Computed values

When the hydrogen-hafnium pair (H_i–Hf_Al) in theta-aluminum(III) oxide (charge state 0, Cs symmetry) is calculated with DFT-r2SCAN, the average distance between the defect H and its 2 neighbouring Al atoms in a supercell of 100 lattice sites sampled at a single k-point is 1.777 Å and the total spin magnetic moment is 0 Bohr magnetons.